Relaxed structures from a DFT study of Au on Ga's site at the As core of the 90° Shockley partial in GaAs (F-43m)

They can include metastable forms and reference structures, such as a clean host or a free molecule. Learned potentials proposed many of the starting structures, and made any amorphous part.

The defect in the dipole's cell (As288AuGa287, charge -1, net moment 1 μB), relaxed in r2SCAN:
576
Lattice="19.6274 -19.6999 0.0151 21.968 19.6999 -0.0305 0 0 16.0337" pbc="T T T"
As 20.423 -16.826 0.011
Ga 22.714 -15.995 0.011
As 15.665 -13.545 0.009
As 22.619 -13.537 0.007
Ga 17.986 -12.719 0.011
As 17.965 -10.256 0.008
As 10.978 -10.247 0.022
Ga 20.285 -9.437 0.005
As 20.327 -6.977 0.005
As 27.216 -6.976 -0.003
Ga 22.646 -6.151 0
Ga 29.521 -6.17 0.015
Ga 8.596 -6.111 0.018
Ga 15.705 -6.14 0
As 36.251 -3.836 0.011
As 8.505 -3.654 0.018
As 22.775 -3.691 -0.002
As 29.605 -3.712 0.007
Ga 3.81 -2.862 0.016
Ga 18.194 -2.87 -0.001
As 18.536 -0.426 -0.001
Ga 1.104 0.415 0.023
As 35.409 2.791 -0.011
As 21.139 2.867 -0.006
Ga 16.639 3.748 -0.002
Ga 23.47 3.706 -0.009
Ga 37.715 3.69 -0.014
As 16.709 6.182 0.004
As 23.581 6.162 -0.004
As 30.579 6.151 0.043
Ga 19.004 6.984 -0.003
Ga 25.911 6.979 0
Ga 32.928 6.961 -0.001
As 12.131 9.413 -0.015
As 19.025 9.429 0.002
As 25.946 9.441 -0.002
Ga 14.427 10.208 0.022
Ga 21.321 10.261 -0.006
Ga 28.27 10.272 0.011
As 21.283 12.715 -0.008
As 28.245 12.735 -0.005
Ga 16.699 13.437 0.001
Ga 23.584 13.544 -0.011
As 23.475 15.999 -0.02
Ga 18.858 16.792 -0.014
As 3.447 -0.412 0.079
Ga 7.907 0.401 0.057
Ga 30.549 3.672 0.08
As 14.404 12.645 0.063
Ga 31.917 -2.929 0.231
Ga 13.887 0.617 0.268
As 32.532 -0.554 0.766
Ga 11.642 0.61 1.302
As 34.784 -0.65 1.8
Ga 12.18 -6.048 1.943
As 12.243 -3.565 1.852
As 28.825 -0.463 1.938
Ga 24.336 0.425 1.924
As 10.965 2.931 1.894
Ga 8.7 7.015 1.944
As 16.967 -16.824 2.009
Ga 19.271 -15.99 2.015
As 19.162 -13.536 2.012
As 26.042 -13.503 1.988
Ga 14.46 -12.752 2.014
Ga 21.468 -12.716 2.009
As 14.463 -10.266 2.009
As 21.438 -10.26 2.006
As 28.306 -10.254 1.987
Ga 30.615 -9.5 1.999
Ga 9.816 -9.383 2.031
Ga 16.798 -9.436 2.014
Ga 23.741 -9.43 2.005
As 30.611 -7.074 2.004
As 16.842 -6.967 2.018
As 23.775 -6.978 2.003
As 9.83 -6.891 2.017
Ga 19.18 -6.154 2.01
Ga 26.081 -6.166 1.997
As 5.025 -3.663 2.028
As 19.311 -3.693 2.015
As 26.182 -3.71 1.992
Ga 35.129 -3.064 2.03
Ga 21.65 -2.859 1.997
Ga 28.488 -2.916 2
Ga 14.687 -2.809 1.978
As 21.978 -0.411 1.981
Ga 17.5 0.408 2.029
Ga 39.275 0.423 1.977
As 4.233 2.874 1.999
As 17.713 2.865 2.002
As 24.629 2.874 1.987
Ga 34.129 3.55 1.996
Ga 20.017 3.694 2.001
Ga 26.999 3.672 1.997
Ga 6.487 3.756 1.96
Ga 13.208 3.819 1.967
As 20.127 6.148 2.001
As 27.083 6.145 2.001
As 34.093 6.063 1.991
As 13.267 6.238 1.999
Ga 15.571 6.982 2.008
Ga 22.434 6.985 2.001
Ga 29.425 6.972 2.049
As 15.58 9.417 2.022
As 22.472 9.443 2.001
As 29.456 9.454 2.02
Ga 17.875 10.225 2.011
Ga 24.786 10.274 2.001
As 17.841 12.667 2.016
As 24.762 12.735 1.996
Ga 20.12 13.518 1.999
Ga 27.078 13.577 2.002
As 20.013 15.97 1.991
Ga 22.288 16.815 1.985
As 21.963 19.271 1.99
Ga 32.898 -6.297 2.113
Ga 7.346 -2.787 2.064
As 15.21 -0.399 2.059
Ga 4.647 0.426 2.066
As 31.685 2.778 2.116
As 32.865 -3.871 2.24
As 7.031 -0.334 2.202
Ga 31.088 0.374 2.468
As 11.754 -0.359 3.632
Ga 11.193 -2.748 3.913
As 38.096 -0.434 3.932
Ga 27.662 0.406 3.887
Ga 35.717 0.403 3.891
Ga 9.854 3.804 3.923
As 9.842 6.235 3.94
As 20.431 -16.824 4.019
Ga 22.723 -15.994 4.021
As 15.669 -13.548 4.014
As 22.613 -13.543 4.014
Ga 17.991 -12.722 4.014
Ga 24.905 -12.72 4.007
As 10.98 -10.262 4.026
As 17.969 -10.262 4.013
As 24.865 -10.273 4.007
Ga 27.16 -9.473 3.996
Ga 13.303 -9.389 4.005
Ga 20.288 -9.442 4.01
As 20.33 -6.984 4.009
As 27.163 -7.04 4.003
As 13.325 -6.898 3.983
Ga 29.472 -6.324 4.007
Ga 22.644 -6.153 4.005
Ga 15.682 -6.11 4.02
Ga 8.675 -5.996 4.028
As 29.466 -3.909 3.996
As 36.255 -3.791 4.049
As 22.768 -3.698 3.999
As 15.781 -3.644 4.029
As 8.701 -3.488 4.032
Ga 3.786 -2.872 4.021
Ga 18.164 -2.851 4.015
Ga 25.085 -2.872 3.991
As 3.445 -0.418 4.02
As 25.357 -0.419 3.966
Ga 1.126 0.422 3.999
Ga 14.053 0.395 4.046
Ga 20.872 0.416 4.016
As 28.148 2.834 4.02
As 35.406 2.848 3.991
As 14.281 2.869 3.955
As 21.15 2.867 4.001
As 7.569 3 3.99
Ga 16.576 3.68 3.999
Ga 23.48 3.702 3.994
Ga 37.741 3.691 3.978
As 16.678 6.134 4.009
As 23.592 6.164 3.999
Ga 32.938 6.941 4.003
Ga 12.133 7.019 4.001
Ga 18.98 6.952 4.006
Ga 25.922 6.992 4
As 12.128 9.445 4.007
As 19.014 9.401 4.009
As 25.968 9.463 4.001
Ga 14.439 10.191 4.037
Ga 21.309 10.247 4.005
Ga 28.296 10.317 4.013
As 21.276 12.701 4.002
As 28.305 12.799 4.002
Ga 16.697 13.464 4.027
Ga 23.574 13.534 3.998
As 23.46 15.987 3.991
Ga 18.861 16.813 3.989
As 18.523 -0.408 4.072
Ga 30.574 3.615 4.118
As 30.59 6.106 4.07
As 14.426 12.618 4.078
Ga 31.679 -3.036 4.239
Ga 8.069 0.612 4.288
As 31.145 -0.637 4.786
Ga 10.308 0.601 5.327
As 28.839 -0.617 5.767
As 34.787 -0.485 5.934
Ga 39.258 0.416 5.939
As 10.936 2.925 5.905
As 16.951 -16.828 6.02
Ga 19.262 -15.999 6.023
As 19.154 -13.543 6.023
As 26.04 -13.502 6.025
Ga 14.502 -12.707 6.019
Ga 21.463 -12.724 6.021
As 21.429 -10.268 6.018
As 28.307 -10.258 6
As 14.482 -10.237 6.006
Ga 30.61 -9.48 6.028
Ga 9.817 -9.392 6.03
Ga 16.814 -9.426 6.015
Ga 23.731 -9.443 6.009
As 30.605 -7.051 6.035
As 16.855 -6.966 6.01
As 23.757 -6.994 6.012
As 9.829 -6.899 6.029
Ga 19.19 -6.154 6.012
Ga 26.062 -6.201 6.009
Ga 12.177 -6.051 6.008
As 26.13 -3.756 6.008
As 5.001 -3.691 6.017
As 19.321 -3.699 6.007
As 12.231 -3.564 6.005
Ga 28.429 -3.023 5.983
Ga 21.658 -2.866 6.006
Ga 35.085 -2.95 6.021
Ga 7.308 -2.806 6.015
As 21.986 -0.419 6.011
Ga 24.303 0.438 5.986
As 4.227 2.88 6.015
As 17.691 2.861 6.01
As 24.617 2.884 6.003
Ga 13.228 3.713 5.969
Ga 20.009 3.68 6.002
Ga 26.975 3.701 5.995
Ga 34.232 3.682 6.036
Ga 6.492 3.758 6.019
As 20.122 6.137 6.007
As 34.149 6.149 6.011
As 13.253 6.162 5.989
As 27.074 6.165 6.009
Ga 8.705 7.004 5.962
Ga 15.553 6.953 6.016
Ga 22.431 6.973 6.002
Ga 29.418 6.982 6.044
As 15.575 9.394 6.037
As 22.469 9.431 6.006
As 29.453 9.46 6.021
Ga 17.872 10.209 6.014
Ga 24.782 10.26 6.004
As 17.848 12.652 6.016
As 24.753 12.719 6
Ga 20.121 13.524 6.005
Ga 27.065 13.557 5.998
As 20.015 15.981 5.996
Ga 22.293 16.825 5.995
As 21.982 19.285 5.973
Ga 32.903 -6.291 6.09
Ga 14.643 -2.782 6.056
As 6.75 -0.397 6.095
Ga 4.47 0.417 6.057
Ga 17.324 0.416 6.07
As 31.904 2.823 6.145
As 32.871 -3.86 6.17
As 14.93 -0.332 6.196
Ga 32.556 0.437 6.459
As 10.198 -0.386 7.636
Ga 10.817 -2.773 7.913
As 25.49 -0.417 7.932
Ga 27.877 0.422 7.886
Ga 35.925 0.381 7.898
Ga 9.869 3.773 7.926
As 20.422 -16.825 8.032
Ga 22.714 -15.996 8.03
As 15.672 -13.537 8.03
As 22.618 -13.538 8.025
Ga 17.993 -12.714 8.03
Ga 24.901 -12.678 8.017
As 10.979 -10.253 8.039
As 17.966 -10.253 8.026
As 24.877 -10.235 8.016
Ga 13.312 -9.418 8.016
Ga 20.286 -9.436 8.023
Ga 27.182 -9.434 8.004
As 20.325 -6.977 8.023
As 27.204 -6.987 8.015
As 13.356 -6.943 7.991
Ga 22.643 -6.153 8.018
Ga 29.51 -6.196 8.034
Ga 8.597 -6.111 8.034
Ga 15.705 -6.141 8.017
As 36.235 -3.804 8.005
As 8.505 -3.655 8.034
As 15.834 -3.685 8.012
As 22.767 -3.693 8.016
As 29.566 -3.74 8.027
Ga 3.813 -2.86 8.034
Ga 18.194 -2.871 8.016
Ga 25.087 -2.861 8.008
As 18.534 -0.427 8.015
As 38.226 -0.441 7.972
Ga 1.108 0.417 8.043
Ga 20.856 0.417 7.998
As 35.434 2.819 8.027
As 7.625 2.882 8
As 21.138 2.866 8.009
As 28.177 2.863 7.976
As 14.355 2.999 8.007
Ga 16.638 3.747 8.016
Ga 23.467 3.706 8.005
Ga 37.745 3.702 8.011
As 30.593 6.116 8.04
As 9.837 6.207 7.961
As 16.708 6.181 8.022
As 23.579 6.161 8.011
Ga 12.136 6.981 7.992
Ga 19.004 6.98 8.013
Ga 25.908 6.98 8.013
Ga 32.936 6.954 8.019
As 12.132 9.411 8.003
As 19.028 9.423 8.018
As 25.945 9.442 8.013
Ga 14.431 10.2 8.041
Ga 21.322 10.26 8.011
Ga 28.269 10.274 8.022
As 21.286 12.714 8.009
As 28.245 12.736 8.009
Ga 16.692 13.456 8.007
Ga 23.586 13.544 8.006
As 23.479 15.999 7.998
Ga 18.853 16.795 8
As 3.45 -0.411 8.098
Ga 7.908 0.401 8.075
Ga 30.583 3.629 8.093
As 14.408 12.637 8.082
Ga 31.88 -3.017 8.23
Ga 13.888 0.616 8.286
As 32.432 -0.627 8.73
Ga 11.643 0.609 9.319
As 34.718 -0.627 9.774
As 12.243 -3.566 9.869
As 28.776 -0.464 9.941
Ga 24.324 0.426 9.948
As 10.966 2.931 9.911
As 16.966 -16.824 10.039
Ga 19.271 -15.99 10.038
As 19.161 -13.537 10.032
As 26.042 -13.503 10.005
Ga 14.459 -12.753 10.037
Ga 21.468 -12.717 10.028
As 14.462 -10.267 10.028
As 21.437 -10.261 10.024
As 28.305 -10.255 10.005
Ga 30.614 -9.503 10.017
Ga 9.816 -9.385 10.046
Ga 16.797 -9.437 10.032
Ga 23.74 -9.432 10.023
As 30.608 -7.076 10.024
As 16.841 -6.968 10.036
As 23.773 -6.98 10.021
As 9.83 -6.892 10.033
Ga 19.179 -6.155 10.029
Ga 26.078 -6.168 10.016
Ga 12.18 -6.048 9.96
As 5.027 -3.664 10.045
As 19.309 -3.694 10.033
As 26.175 -3.712 10.012
Ga 35.11 -3.048 10.024
Ga 21.648 -2.86 10.019
Ga 28.481 -2.92 10.03
Ga 14.687 -2.809 9.995
As 21.97 -0.412 10
Ga 17.502 0.407 10.047
Ga 39.269 0.423 9.997
As 4.233 2.874 10.018
As 17.714 2.865 10.02
As 24.627 2.875 9.997
Ga 34.132 3.552 10.036
Ga 20.017 3.692 10.018
Ga 26.997 3.676 10.005
Ga 6.487 3.756 9.978
Ga 13.208 3.819 9.985
As 20.128 6.146 10.018
As 27.081 6.148 10.01
As 34.092 6.063 10.017
As 13.267 6.237 10.017
Ga 8.7 7.014 9.961
Ga 15.572 6.982 10.027
Ga 22.435 6.984 10.017
Ga 29.426 6.966 10.046
As 15.58 9.417 10.043
As 22.473 9.442 10.017
As 29.457 9.45 10.024
Ga 17.874 10.225 10.02
Ga 24.787 10.273 10.017
As 17.841 12.667 10.016
As 24.763 12.734 10.013
Ga 20.12 13.518 10.013
Ga 27.079 13.576 10.018
As 20.012 15.971 10.001
Ga 22.288 16.815 9.999
As 21.959 19.271 10.005
Ga 32.898 -6.307 10.129
Ga 7.347 -2.788 10.082
As 15.211 -0.4 10.076
Ga 4.649 0.426 10.085
As 31.679 2.789 10.147
As 7.032 -0.335 10.22
As 32.861 -3.881 10.251
Ga 31.02 0.404 10.434
As 11.755 -0.359 11.649
Ga 11.193 -2.748 11.93
As 38.076 -0.442 11.937
Ga 27.658 0.411 11.916
Ga 35.666 0.369 11.945
Ga 9.854 3.803 11.941
As 20.432 -16.825 12.038
Ga 22.724 -15.994 12.04
As 15.659 -13.56 12.036
As 22.615 -13.542 12.032
Ga 17.983 -12.729 12.034
Ga 24.906 -12.717 12.024
As 10.978 -10.259 12.043
As 17.965 -10.267 12.031
As 24.868 -10.27 12.024
Ga 27.164 -9.466 12.014
Ga 13.301 -9.389 12.023
Ga 20.285 -9.445 12.029
As 20.33 -6.986 12.027
As 27.17 -7.031 12.02
As 13.324 -6.898 12
Ga 29.479 -6.306 12.027
Ga 22.644 -6.153 12.024
Ga 15.682 -6.111 12.038
Ga 8.675 -5.996 12.044
As 29.494 -3.888 12.017
As 36.258 -3.81 12.03
As 22.769 -3.698 12.019
As 15.781 -3.644 12.047
As 8.701 -3.488 12.049
Ga 3.785 -2.874 12.037
Ga 18.164 -2.851 12.034
Ga 25.087 -2.871 12.015
As 3.443 -0.419 12.035
As 25.354 -0.418 11.985
Ga 1.124 0.42 12.015
Ga 20.874 0.416 12.04
As 28.131 2.844 12.026
As 35.374 2.819 12.035
As 14.282 2.869 11.972
As 21.152 2.868 12.018
As 7.57 3 12.007
Ga 16.578 3.68 12.017
Ga 23.483 3.702 12.009
Ga 37.714 3.675 12.006
As 16.679 6.134 12.028
As 9.843 6.235 11.958
As 23.594 6.164 12.015
Ga 32.93 6.944 12.029
Ga 12.133 7.019 12.019
Ga 18.981 6.954 12.021
Ga 25.925 6.992 12.015
As 12.127 9.445 12.025
As 19.013 9.404 12.022
As 25.969 9.462 12.016
Ga 21.309 10.246 12.021
Ga 28.298 10.313 12.024
As 21.274 12.701 12.017
As 28.306 12.796 12.016
Ga 16.698 13.454 12.025
Ga 23.573 13.533 12.014
As 23.458 15.986 12.006
Ga 18.858 16.81 11.999
As 18.524 -0.409 12.092
Ga 14.054 0.395 12.063
Ga 30.54 3.651 12.146
As 30.576 6.132 12.071
Ga 14.436 10.197 12.056
As 14.421 12.625 12.1
Ga 31.706 -2.98 12.243
Ga 8.069 0.611 12.306
As 31.238 -0.559 12.714
Ga 10.308 0.601 13.343
As 28.902 -0.594 13.755
As 10.937 2.925 13.922
As 16.943 -16.837 14.038
Ga 19.254 -16.003 14.039
As 19.152 -13.546 14.04
As 26.041 -13.5 14.042
Ga 14.482 -12.72 14.038
Ga 21.461 -12.725 14.037
As 21.431 -10.268 14.035
As 28.309 -10.253 14.017
As 14.476 -10.245 14.024
Ga 30.61 -9.474 14.045
Ga 9.816 -9.388 14.047
Ga 16.808 -9.432 14.033
Ga 23.733 -9.439 14.027
As 16.854 -6.969 14.027
As 23.764 -6.989 14.029
As 9.829 -6.896 14.046
Ga 19.188 -6.156 14.029
Ga 26.071 -6.189 14.027
Ga 12.176 -6.05 14.025
As 5 -3.694 14.033
As 19.321 -3.7 14.025
As 26.154 -3.743 14.025
As 12.23 -3.563 14.022
Ga 28.456 -2.989 14
Ga 35.136 -3.015 14.037
Ga 21.659 -2.866 14.025
Ga 7.307 -2.807 14.032
As 34.811 -0.61 13.969
As 21.994 -0.419 14.033
Ga 24.316 0.435 14.014
Ga 39.246 0.406 13.952
As 4.229 2.879 14.031
As 17.693 2.862 14.027
As 24.614 2.883 14.022
Ga 13.228 3.713 13.986
Ga 20.011 3.682 14.019
Ga 26.969 3.703 14.013
Ga 6.494 3.759 14.036
As 20.123 6.141 14.024
As 34.128 6.127 14.03
As 13.254 6.162 14.006
As 27.073 6.166 14.027
Ga 8.706 7.007 13.979
Ga 15.552 6.956 14.033
Ga 22.434 6.974 14.019
As 22.469 9.432 14.023
As 29.451 9.467 14.037
Ga 17.871 10.211 14.028
Ga 24.784 10.259 14.021
As 17.844 12.652 14.027
As 24.752 12.718 14.017
Ga 20.118 13.522 14.02
Ga 27.066 13.553 14.014
As 20.01 15.978 14.009
Ga 22.288 16.824 14.009
As 21.976 19.283 13.985
As 30.607 -7.044 14.053
Ga 32.896 -6.259 14.111
Ga 14.643 -2.781 14.073
As 6.749 -0.398 14.111
Ga 4.468 0.416 14.073
Ga 17.325 0.417 14.087
Ga 34.131 3.634 14.058
Ga 29.415 6.991 14.062
As 15.574 9.397 14.054
As 32.877 -3.825 14.191
As 14.931 -0.332 14.213
As 31.763 2.862 14.159
Au 32.629 0.539 14.476
As 10.197 -0.385 15.652
Ga 10.817 -2.772 15.929
Ga 35.915 0.347 15.906
Ga 27.935 0.423 15.894
Ga 9.869 3.773 15.942
Ga 24.902 -12.674 16.033
As 24.881 -10.23 16.032
Ga 13.311 -9.416 16.032
Ga 27.186 -9.425 16.021
As 13.356 -6.942 16.007
As 15.834 -3.684 16.028
Ga 25.098 -2.855 16.021
As 25.527 -0.415 15.952
As 38.233 -0.448 15.991
Ga 20.858 0.418 16.015
As 7.625 2.882 16.016
As 28.165 2.87 16.001
As 14.356 2.999 16.023
As 9.837 6.207 15.977
Ga 12.135 6.982 16.008
